Calculated properties

## TaPCl in Cm
r²SCAN+D3(BJ) results
average DOS within approximately ±0.2 eV of the Fermi level: 0.268 states/eV per atom

## Zn2Cd3Se3TeS in Cm
r²SCAN results
V/N: 26.6 Å3/atom

## Al4Ag5 in Immm, ε_biax = +2.4% in the (010) plane
r²SCAN results
V/N: 16.7 Å3/atom

## Zn2LaGeO in Cmcm
r²SCAN results
V/N: 17.1 Å3/atom

## ZrMgNa2SeS3 in Pm
PBEsol results
shear sound speed (polycrystalline): 3.005 km s⁻¹
Debye temperature from elastic wave velocities: 362.7 K

## ScInGaTiO6 in R3, on the lattice of ScInGaCrO6
mBEEF results
maximum site-projected spin moment: 0.888 μ_B

## MnGeO3 in C2/c, spins alternating (001) planes
HSE06 results
computed band gap: 2.51 eV

## InSbS2 in R3m, +1.5% biaxial strain in (0001), no Poisson relaxation
HSE06 results
electron effective mass: 0.82 m₀

## Al2In4Sb3As3 in P3m1
PBEsol results
589 nm reflectivity: 43.10 %
refractive index n (λ = 589 nm): 4.600
extinction coefficient κ (λ = 589 nm): 0.989
refractive index n (λ = 193 nm): 0.862
extinction coefficient κ (λ = 193 nm): 2.203

## MnSr3N3 in P63/m, ε_biax = -1% in the (0001) plane
HSE06 results
magnetic moment: 0.29 μB per atom

## PdMnLa4N4 in Cmmm
HSE06 results
computed band gap: 0.00 eV

## SrO in P63/mmc, +2% biaxial strain in the (11-20) plane, other dimensions held
HSE06+BSE results
589 nm reflectivity: 12.65 %
refractive index n (λ = 589 nm): 2.104
observed: unstrained SrO (Fm-3m): refractive index 1.87 (at 589.3 nm, 293 K)